Computed values

Q: What does rev-vdW-DF2 give for Mo(C6H6)2 on Mo(110)?
A: The ΔZPE of adsorption is -0.14 eV, the net adsorbate charge (Bader partitioning of the electron density) is -0.61 e, the ΔWF on adsorption, 1.75 nm² per adsorbate is -0.90 eV and the highest adsorbate normal-mode frequency (harmonic approximation) is 3099 1/cm.

Q: What does rev-vdW-DF2 give for NO adsorbed on Al/Ir-terminated IrAl(110) (surface cell area 1.02 nm²) (remark: lies above a mixture of thinner and denser layers in rev-vdW-DF2)?
A: The work function Φ at 8.8 nm⁻² is 5.57 eV and the Bader net charge per adsorbed species (mean) at 8.8/nm² is -0.71 e.

Task: estimate the vdW-DF2 result for adsorbed O atom on the bare (10-10) surface of ruthenium (coverage of 1.09 × 10¹⁴ cm⁻²) (remark: the same calculation in r2SCAN+rVV10 missed its lab check).
Answer: Ead (negative values indicate attraction to the surface) -5.42 eV and energy of adsorption from half an isolated O2 molecule -2.73 eV

Q: What does r2SCAN with semicore states give for an O atom (bonded to 1 In, 1 Ga and 1 Zn at 1.85 to 2.06 Å) in low-density amorphous InGaZnO4 (4.75 g/cm³) (defect-free, melt-quenched sample 2) (remark: such values missed their lab check; a learned potential made the glass)?
A: The ¹⁷O NMR quadrupolar coupling parameter C_Q is 4.37 MHz.

Q: What does a collision-limit estimate on ωB97M(2)//PBE0-D3(BJ) give for the gas-phase reaction HfF(OH)3 → HfF(OH)2 + OH (remark: not checked against measurements)?
A: The log10 of the upper-bound first-order rate constant (s⁻¹) in the high-pressure limit at 200 °C is -42.2, the log10 of the upper-bound first-order rate constant (s⁻¹) in the high-pressure limit at 300 °C is -31.9 and the log10 of the upper-bound first-order rate constant (s⁻¹) in the high-pressure limit at 400 °C is -24.7.

Task: estimate the r2SCAN+rVV10 result for the reaction N-H* + SiHCl3 → N-SiHCl2* + HCl on amorphous Si2N2O with 1.7 NH2, 3.4 OH and 3.4 NH per nm² (1.18 nm² cell) (remark: this method missed its lab check on barriers; its edge-sharing tetrahedra may be unusually reactive; one patch of a glass that a learned potential made; the slab has a lower form).
Answer: ΔE‡ relative to the separated reactants -0.03 eV

Q: What does rev-vdW-DF2 give for the reaction TaH(Cp)* → TaH* + (Cp)* on Si-terminated TaSi2(10-12) (remark: this method puts whole depositions too far uphill; the surface itself rearranges)?
A: The reaction energy with each species adsorbed separately is 2.36 eV.

Task: estimate the r2SCAN+rVV10 on rescaled rev-vdW-DF2 geometries result for the surface-bound N atom on the Si-terminated NiSi2(111) slab (2.0 N atoms per nm², energetically preferred site) (remark: the same calculation in rev-vdW-DF2 missed its lab check on pure metals).
Answer: binding energy of N to the surface with respect to gaseous NH3 minus 3/2 H2 (negative when exothermic) 1.64 eV

Q: What does scalar-relativistic r2SCAN give for an isolated pair of neutral Li and Sr atoms (lowest electronic state found, relative to the separate atoms) (remark: not checked against measurements)?
A: The two-body interaction energy at 0.8 Å separation is 75.36 eV, the two-body interaction energy at 0.9 Å separation is 51.99 eV, the two-body interaction energy at 1 Å separation is 36.17 eV, the two-body interaction energy at 1.1 Å separation is 25.23 eV, the two-body interaction energy at 1.2 Å separation is 17.68 eV and the two-body interaction energy at 1.3 Å separation is 12.51 eV.

Task: estimate the ωB97M-V//ωB97X-D3(BJ) result for gaseous Zr(OEt) (name: ethoxozirconium) (remark: not checked against measurements).
Answer: vertical ionization energy 5.99 eV, IP_ad 5.95 eV, electron affinity at the fixed neutral geometry 0.19 eV, adiabatic electron affinity (EA_a) 0.33 eV and vertical photodetachment energy of the anion 0.46 eV

Q: What does DFT (PBEsol) give for interstitial N at the Σ3 (112)[1-10] symmetric tilt grain boundary in CsCl-type NiAl (one solute atom per 0.80 nm²) (remark: not checked against measurements)?
A: The segregation energy of the most favorable segregation site, with respect to an interstitial site in bulk NiAl (negative for binding) is -0.65 eV.

Q: What does scalar-relativistic ωB97M-V give for a single gas-phase pair of neutral Na and Xe atoms (lowest-lying state found, central collision (b = 0), energy in the centre-of-mass frame) (remark: not checked against measurements)?
A: The distance of closest approach r0 at E = 1000 eV is 0.524 Å.

Q: What does ωB97X-D3(BJ) give for gaseous BiCl3 (name: bismuth trichloride)?
A: The net atomic charge of bismuth in the Hirshfeld scheme is 0.62 e and the Hirshfeld charge on each Cl atom is -0.21 e.

Q: What does r2SCAN+rVV10 give for the reaction O-H* + SiCl4 → O-SiCl3* + HCl on amorphous SiO2 with 4.1 OH per nm² (1.45 nm² cell) (remark: this method missed its lab check on barriers; one patch of a glass that a learned potential made; the adsorbed and transition states count from slightly different forms of the surface; the slab has a lower form)?
A: The barrier height measured from the adsorbed state is 1.10 eV.

Task: estimate the RPBE//r2SCAN+rVV10 result for the reaction SiH2Cl* + H* → SiH2* + HCl(g) (elimination from an adsorbed fragment; the group's Cl leaves with the other site's H, and its Si atom bonds to that site) at two neighbouring atoms of a step's edge (Si-SiH2Cl and Si-H) on otherwise hydrogen-covered (000-1) face of 4H-SiC with bilayer steps (2.62 nm² surface cell) (remark: not checked against measurements).
Answer: energy change of reaction, final state = separated products 1.88 eV, energy of reaction to the adsorbed products (desorption not included) 1.90 eV and energy of desorption of the gaseous product -0.02 eV

Q: What does r2SCAN+rVV10 + transition-state theory with a kT/h prefactor give for a Si dangling bond (back-bonded to two Ge and one Si) near the HfO2/SiO2/Si0.75Ge0.25(001) interface with Si0.75Ge0.25 strained to Si (0.6 Å into the Si0.75Ge0.25 from interface 4, the lower (001) face of Si0.75Ge0.25 against SiO2, total charge 0, reaction: Si• + H2O → Si-OH + H) (remark: one path at one site in one model; the released atom ends up bonded, not free; may include a change elsewhere in the stack; not checked against measurements)?
A: The base-10 logarithm of the zero-point-corrected forward rate in s⁻¹ at 125 °C is 1.6, the base-10 logarithm of the zero-point-corrected forward rate in s⁻¹ at 400 °C is 6.5, the log10 k_−1 (k_−1 in s⁻¹, reverse step, ZPE-corrected) at 125 °C is -0.8 and the log10 k_−1 (k_−1 in s⁻¹, reverse step, ZPE-corrected) at 400 °C is 5.0.